When MnAs2O7 (P21) is calculated with r2SCAN+U, the nearest neighbours (As–O) is 1.66 Å and the nearest neighbours (Mn–O) is 1.88 Å.

We ran r2SCAN+rVV10 on C8H8Br2 (P21/c) and found that its hole mass (along b) is 1.8 m_e and its hole mass (at 8° from [10−1]) is 12 m_e.